We ran r2SCAN meta-GGA on Al<sub>6</sub>MoNb in P4/mmm, tetragonal and found that its Nb 4d projected DOS at the Fermi level (states/eV per Nb atom) is 0.23, its Mo 4d projected DOS at the Fermi level (states/eV per Mo atom) is 0.29 and its Al 3p projected DOS at the Fermi level (states/eV per Al atom) is 0.051.
We ran r2SCAN meta-GGA on AuPtBa<sub>2</sub> in P2<sub>1</sub>/m, monoclinic and found that its ħω_p (intraband, unscreened) is 3.73 eV, its smallest eigenvalue of the unscreened plasma frequency tensor is 3.31 eV, its energy of the lowest plasmon mode is 8.32 eV, its total solar absorptance of an opaque surface is 58 %, its visible light transmittance of a 10 nm film is 37 % and its spectral extent of optical hyperbolicity is 0.00 eV.
We ran r²SCAN+rVV10 on Ca5Se4S in Immm and found that its elastic constant C<sub>11</sub> is 105 GPa, its elastic constant C<sub>12</sub> is 19.9 GPa, its elastic constant C<sub>13</sub> is 42.3 GPa, its elastic constant C<sub>22</sub> is 126 GPa, its elastic constant C<sub>23</sub> is 19.9 GPa and its elastic constant C<sub>33</sub> is 104 GPa.
When UAg<sub>2</sub>Ca<sub>2</sub>S<sub>6</sub> in C2/m, monoclinic is calculated with HSE06 hybrid DFT, the calculated smallest direct band-gap energy E<sub>g</sub>,dir is 1.60 eV, the calculated band-gap energy (incl. SOC) is 1.46 eV and the calculated minimum direct band gap with spin-orbit coupling is 1.47 eV.